Computed values

| Formula | Space group | Method | Orbital-resolved DOS at E<sub>F</sub> for Pr 5d (eV⁻¹ per Pr atom) | Orbital-resolved DOS at E<sub>F</sub> for Re 5d (eV⁻¹ per Re atom) | Orbital-resolved DOS at E<sub>F</sub> for C 2p (eV⁻¹ per C atom) |
|---|---|---|---|---|---|
| Pr<sub>2</sub>ReC<sub>2</sub> | Pnma | r2SCAN | 0.48 | 0.48 | 0.12 |